Calculated properties

HSE06 hybrid DFT predicts that CrVF6 in R-3, No. 148 has a mean atomic volume of 12.7 Å3/atom. r2SCANh predicts that SnPb2TeO4Br2 in Amm2, No. 38 (under biaxial strain of +2.4% in the (100) plane) has a theoretical band gap E_g of 2.37 eV. rVV10 predicts that C10H22MgN4O16P4 in P-1, No. 2 (at a pressure of 4 GPa) has a hole eff. mass (directional harmonic avg.) of 3.122 m₀. DFT (PBEsol) gives Ni6SiSb in P4/mmm an enthalpy of formation of -0.35 eV per atom. DFT (PBEsol) gives K2LiGaF6 in Fm-3m, No. 225 (at a pressure of 7.5 GPa) a mean atomic volume of 11.3 Å3/atom. DFT (PBEsol) predicts that Fe5CoRh2 in I4/mmm, No. 139 has a mean atomic volume of 12.1 Å3/atom. HSE06 hybrid DFT gives RbCuGaF6 in P312, No. 149 a net magnetic moment μ of 0.11 μB per atom. DFT (PBEsol) gives Co2AgCuAl6 in P3m1, No. 156 a theoretical band gap E_g of 0.00 eV.